Simulation summary

Ni5Li3OF11 (space group P1, No. 1); r²SCAN+U shifted to the HSE06 gap; n(0) 1.56; high-frequency dielectric constant 2.44; refractive index at 589 nm 1.58; Δn(λ → ∞) 0.032; 589 nm birefringence 0.036; Abbe number V_d 54
C13H10Cl2O3 (space group P-1, No. 2); r²SCAN+rVV10 shifted to the HSE06 gap; n(0) 1.80; high-frequency dielectric constant 3.24; refractive index at 589 nm 1.86; Δn(λ → ∞) 0.380; 589 nm birefringence 0.456; Abbe number V_d 17
EuPSe3 (space group P2_1/c, No. 14); r²SCAN+rVV10 shifted to the HSE06 gap; n(0) 2.53; high-frequency dielectric constant 6.42; refractive index at 589 nm 2.88; Δn(λ → ∞) 0.066; 589 nm birefringence 0.070; direct-transition absorption onset at α = 1 × 10⁴ cm⁻¹ 2.19 eV
ZnCeKTe3 (space group Cmcm, No. 63); r²SCAN+rVV10 shifted to the HSE06 gap; n(0) 2.40; high-frequency dielectric constant 5.78; refractive index at 589 nm 2.56; Δn(λ → ∞) 0.118; 589 nm birefringence 0.154; direct-transition absorption onset at α = 1 × 10⁴ cm⁻¹ 2.99 eV
K2NaRhF6 (space group Fm-3m); r²SCAN shifted to the HSE06 gap; n(0) 1.51; high-frequency dielectric constant 2.27; refractive index at 589 nm 1.52; Abbe number V_d 66; direct-transition absorption onset at α = 1 × 10⁴ cm⁻¹ 4.82 eV; calculated energy difference ΔE (absorption onset minus band gap) 0.28 eV
Al(OH)2Cl·2H2O (space group C2/c); r²SCAN+rVV10 shifted to the HSE06 gap; n(0) 1.51; high-frequency dielectric constant 2.29; refractive index at 589 nm 1.52; Δn(λ → ∞) 0.037; 589 nm birefringence 0.037; Abbe number V_d 68
Cs2PbC2O6 (space group R-3m, No. 166); r²SCAN shifted to the HSE06 gap; n(0) 1.73; high-frequency dielectric constant 3.01; refractive index at 589 nm 1.76; Δn(λ → ∞) 0.152; 589 nm birefringence 0.165; Abbe number V_d 40
Li2AlCO7P (space group P2_1/m, No. 11); r²SCAN shifted to the HSE06 gap; n(0) 1.56; high-frequency dielectric constant 2.44; refractive index at 589 nm 1.57; Δn(λ → ∞) 0.088; 589 nm birefringence 0.092; Abbe number V_d 82
Pa2RaN4 (space group Fd-3m, No. 227); r²SCAN shifted to the HSE06 gap; n(0) 2.55; high-frequency dielectric constant 6.51; refractive index at 589 nm 2.70; Abbe number V_d 13; direct-transition absorption onset at α = 1 × 10⁴ cm⁻¹ 3.65 eV; calculated energy difference ΔE (absorption onset minus band gap) 0.25 eV
ScNiAs (space group F-43m); r²SCAN shifted to the HSE06 gap; n(0) 3.87; high-frequency dielectric constant 15.0; refractive index at 589 nm 4.66; direct-transition absorption onset at α = 1 × 10⁴ cm⁻¹ 1.63 eV; calculated energy difference ΔE (absorption onset minus band gap) 0.92 eV; direct-transition absorption onset at α = 10 × 10⁴ cm⁻¹ 1.68 eV
Am3GaO6 (space group Cmc2_1, No. 36); r²SCAN shifted to the HSE06 gap; n(0) 2.21; high-frequency dielectric constant 4.88; refractive index at 589 nm 2.38; Δn(λ → ∞) 0.036; 589 nm birefringence 0.064; Abbe number V_d 5.7
PaCrYO6 (space group P312, No. 149); r²SCAN shifted to the HSE06 gap; n(0) 2.33; high-frequency dielectric constant 5.41; refractive index at 589 nm 3.39; Δn(λ → ∞) 0.055; 589 nm birefringence 1.198; direct-transition absorption onset at α = 1 × 10⁴ cm⁻¹ 2.08 eV
Zn2Cd2KAs2P (space group R-3m, No. 166); r²SCAN shifted to the HSE06 gap; n(0) 3.21; high-frequency dielectric constant 10.3; refractive index at 589 nm 3.86; Δn(λ → ∞) 0.331; 589 nm birefringence 0.341; direct-transition absorption onset at α = 1 × 10⁴ cm⁻¹ 0.96 eV
CsKTeO3 (space group P-3m1); r²SCAN shifted to the HSE06 gap; n(0) 1.74; high-frequency dielectric constant 3.03; refractive index at 589 nm 1.78; Δn(λ → ∞) 0.083; 589 nm birefringence 0.095; Abbe number V_d 30
ScTl3Sb2Se6 (space group C2/m, No. 12); r²SCAN+rVV10 shifted to the HSE06 gap; n(0) 3.83; high-frequency dielectric constant 14.7; refractive index at 589 nm 5.33; Δn(λ → ∞) 0.027; 589 nm birefringence 0.538; direct-transition absorption onset at α = 1 × 10⁴ cm⁻¹ 1.58 eV
KNF6 (space group R-3m, No. 166); r²SCAN shifted to the HSE06 gap; n(0) 1.54; high-frequency dielectric constant 2.38; refractive index at 589 nm 1.56; Δn(λ → ∞) 0.009; 589 nm birefringence 0.011; Abbe number V_d 47
FeLiKBr4 (space group I-4, No. 82); r²SCAN+U+rVV10 shifted to the HSE06 gap; n(0) 1.69; high-frequency dielectric constant 2.84; refractive index at 589 nm 1.72; Δn(λ → ∞) 0.076; 589 nm birefringence 0.084; Abbe number V_d 32
CaGeO3 (space group C2/c, No. 15); r²SCAN shifted to the HSE06 gap; n(0) 1.71; high-frequency dielectric constant 2.93; refractive index at 589 nm 1.73; Δn(λ → ∞) 0.095; 589 nm birefringence 0.101; Abbe number V_d 48
Cr5GaS8 (space group Cm, No. 8); r²SCAN shifted to the HSE06 gap; n(0) 2.99; high-frequency dielectric constant 8.97; refractive index at 589 nm 3.49; Δn(λ → ∞) 0.156; 589 nm birefringence 0.270; direct-transition absorption onset at α = 1 × 10⁴ cm⁻¹ 2.28 eV
ZnCu2O4 (space group I4_1/a, No. 88); r²SCAN shifted to the HSE06 gap; n(0) 2.93; high-frequency dielectric constant 8.59; refractive index at 589 nm 3.67; Δn(λ → ∞) 0.508; 589 nm birefringence 0.567; direct-transition absorption onset at α = 1 × 10⁴ cm⁻¹ 2.08 eV
Na3Ce2ZrSe6 (space group C2/m); r²SCAN+rVV10 shifted to the HSE06 gap; n(0) 2.75; high-frequency dielectric constant 7.54; refractive index at 589 nm 2.35; Δn(λ → ∞) 0.553; 589 nm birefringence 0.549; direct-transition absorption onset at α = 1 × 10⁴ cm⁻¹ 0.72 eV
ReRb2Cl4F2 (space group C2/m, No. 12); r²SCAN+rVV10 shifted to the HSE06 gap; n(0) 1.76; high-frequency dielectric constant 3.09; refractive index at 589 nm 1.79; Δn(λ → ∞) 0.163; 589 nm birefringence 0.189; Abbe number V_d 26
CsCdGaBr4 (space group P21/m); r²SCAN+rVV10 shifted to the HSE06 gap; n(0) 1.94; high-frequency dielectric constant 3.75; refractive index at 589 nm 2.01; Δn(λ → ∞) 0.065; 589 nm birefringence 0.080; Abbe number V_d 18
hexagonal perovskite MgRbH3; r²SCAN shifted to the HSE06 gap; n(0) 1.79; high-frequency dielectric constant 3.19; refractive index at 589 nm 1.83; Δn(λ → ∞) 0.002; 589 nm birefringence 0.003; Abbe number V_d 25
CaRb2BrCl3 (space group Immm, No. 71); r²SCAN+rVV10 shifted to the HSE06 gap; n(0) 1.59; high-frequency dielectric constant 2.54; refractive index at 589 nm 1.61; Δn(λ → ∞) 0.009; 589 nm birefringence 0.010; Abbe number V_d 43
UYPb2S6 (space group R3, No. 146); r²SCAN+rVV10 shifted to the HSE06 gap; n(0) 2.69; high-frequency dielectric constant 7.22; refractive index at 589 nm 2.97; Δn(λ → ∞) 0.095; 589 nm birefringence 0.138; direct-transition absorption onset at α = 1 × 10⁴ cm⁻¹ 2.46 eV
Sr3Fe2Se6O18 (space group R-3c, No. 167); r²SCAN+U shifted to the HSE06 gap; n(0) 1.87; high-frequency dielectric constant 3.49; refractive index at 589 nm 1.92; Δn(λ → ∞) 0.126; 589 nm birefringence 0.138; Abbe number V_d 22
V2U5K6O23 (space group P2_1/c, No. 14); r²SCAN shifted to the HSE06 gap + spin-orbit coupling; n(0) 1.88; high-frequency dielectric constant 3.55; refractive index at 589 nm 1.94; Δn(λ → ∞) 0.082; 589 nm birefringence 0.087; Abbe number V_d 22
chalcopyrite BeGeAs2; r²SCAN shifted to the HSE06 gap; n(0) 3.26; high-frequency dielectric constant 10.6; refractive index at 589 nm 3.82; Δn(λ → ∞) 0.049; 589 nm birefringence 0.079; direct-transition absorption onset at α = 1 × 10⁴ cm⁻¹ 2.26 eV
ZrZnSr2Se5 (space group Cmc2_1, No. 36); r²SCAN+rVV10 shifted to the HSE06 gap; n(0) 2.70; high-frequency dielectric constant 7.29; refractive index at 589 nm 3.10; Δn(λ → ∞) 0.151; 589 nm birefringence 0.465; direct-transition absorption onset at α = 1 × 10⁴ cm⁻¹ 1.61 eV
C3H18N3Na3O9S3 (space group R-3); r²SCAN+rVV10 shifted to the HSE06 gap; n(0) 1.68; high-frequency dielectric constant 2.81; refractive index at 589 nm 1.72; Δn(λ → ∞) 0.184; 589 nm birefringence 0.223; Abbe number V_d 20
InK3Cl4 (space group Cmmm, No. 65); r²SCAN+rVV10 shifted to the HSE06 gap; n(0) 1.72; high-frequency dielectric constant 2.97; refractive index at 589 nm 1.77; Δn(λ → ∞) 0.003; 589 nm birefringence 0.002; Abbe number V_d 22